First-principles data

hydroxylated monoclinic ZrO<sub>2</sub>(-111) surface (4.5 bridging OH/nm²), surface Zr atom (bonded to 7 O; 1.5 Å below the adsorbate-free surface's top heavy atom) beside reacted benzotriazole (split into C6H4N3 (on Zr) and H (on O)), surface coverage 0.75 nm⁻² / HSE06 ΔSCF on r2SCAN+rVV10 geometries (remark: its lab check passed, but had no case like this; other products may be lower; less sure for a transition metal in a compound) / binding energy offset of the zirconium 3d5/2 photoemission peak from the substrate's own peak -0.24 eV